Calculated properties

Compound  Space group  Theory  Computed max. energy gap near EF [eV]  Computed HOMO-LUMO energy gap ΔEHL [eV]
MgCdHgS₃  P3m1  DFT-HSE06  1.667  1.667